When the (110) Ba₃S₇Ti₂ surface in I4/mmm (outermost layer half a layer of S, subsurface Ba₃Ti₂S₃) is calculated with r2SCAN, the surface energy per unit area is 0.43 J/m².

When the (11-21) B₂LaRu₃ surface in P6/mmm (outermost layer half a layer of Ru, subsurface LaRu₂B₂) is calculated with r2SCAN, the surface energy per unit area is 1.91 J/m².

We ran r2SCAN on the (110) AlBO₄Sr surface in Pccn (outermost layer O, subsurface O) and found that its surface energy per unit area is 0.68 J/m².

We ran r2SCAN on the (100) CuLa₃O₂S₃ surface in Pnma (outermost layer S, subsurface LaO) and found that its surface energy per unit area is 0.91 J/m².

We ran r2SCAN on the (10-14) In₂MgN₂ surface in R-3m (outermost layer In, subsurface N) and found that its surface energy per unit area is 0.90 J/m².

When the (100) ordered Sn₀.₁₂₅Ge₀.₈₇₅ surface in P-43m (outermost layer half a layer of SnGe, subsurface 2 Ge) is calculated with r2SCAN, the surface energy per unit area is 1.01 J/m².

When the (111) L12 Rh₃Zr surface (outermost layer Rh3Zr, subsurface Rh3Zr) is calculated with r2SCAN, the surface energy per unit area is 2.26 J/m².

When the (011) C₂O₁₂P₂Sn₄ surface in P2₁/c (outermost layer O, subsurface SnO, P and SnO) is calculated with r2SCAN, the surface energy per unit area is 0.34 J/m².

When the (0001) Au₂Th surface in P6/mmm (outermost layer half a layer of Au, subsurface Th) is calculated with r2SCAN, the surface energy per unit area is 1.17 J/m².

We ran r2SCAN on the (10-10) As₂CaO₆ surface in P-31m (outermost layer half a layer of CaO₂, subsurface As) and found that its surface energy per unit area is 1.19 J/m².

We ran r2SCAN on the (100) HfMnRhZr surface in P4mm (outermost layer half a layer of HfZr, subsurface MnRh) and found that its surface energy per unit area is 2.80 J/m².

We ran r2SCAN+rVV10 on the (110) Cr₄GeTe₈ surface in F-43m (outermost layer Te (out of CrTe₂), subsurface CrTe (out of CrTe₂) and Cr₂GeTe₄) and found that its surface energy per unit area is 0.56 J/m².

When the (-111) C₂₀H₁₂FeN₈Pd surface in P-1 (outermost layer H, subsurface H (out of CH), half a layer of N, half a layer of C, C, half a layer of N, C (out of CH), CH₂ and C) is calculated with r2SCAN+rVV10, the surface energy per unit area is 0.35 J/m².

When the (10-10) surface of Hf5Al3N in P63/mcm (ending in Al over Hf) is calculated with r2SCAN, the surface energy per unit area is 1.91 J/m².

We ran r2SCAN on the (100) Co₇In₁₄Zr₉ surface in Fm-3m (outermost layer half a layer of In, subsurface Co) and found that its surface energy per unit area is 1.39 J/m².

When the (001) AlBLi₂O₄ surface in P2₁/c (outermost layer O, subsurface B) is calculated with r2SCAN, the surface energy per unit area is 1.58 J/m².

We ran r2SCAN on the (0001) Ge₂Sr surface in P-3m1 (outermost layer half a layer of Sr, subsurface Ge) and found that its surface energy per unit area is 0.91 J/m².

We ran r2SCAN on the (101) B₄Mg surface in Pnma (outermost layer B, subsurface Mg) and found that its surface energy per unit area is 2.10 J/m².

We ran r2SCAN on the (010) CoMg₂Y surface in P-1 (outermost layer Y, subsurface MgCo) and found that its surface energy per unit area is 1.01 J/m².

When the (100) surface of AgGeNbO5 in C2/c (ending in O over O and AgGeNbO) is calculated with r2SCAN, the surface energy per unit area is 0.76 J/m².

When the (001) O₁₁PW₃ surface in P2₁2₁2₁ (outermost layer O, subsurface WO, O, O and WO) is calculated with r2SCAN, the surface energy per unit area is 0.75 J/m².

When the (001) surface of VAu2 in Immm (ending in Au over V) is calculated with r2SCAN, the surface energy per unit area is 1.59 J/m².

When the (001) surface of SrGa2(P2O7)2 in P-1 (ending in half a plane of Ga over O) is calculated with r2SCAN, the surface energy per unit area is 1.10 J/m².

When the (001) ordered ZnSnSb₀.₅As₁.₅ surface in C2 (outermost layer half a layer of Sb, subsurface Zn) is calculated with r2SCAN+rVV10, the surface energy per unit area is 0.73 J/m².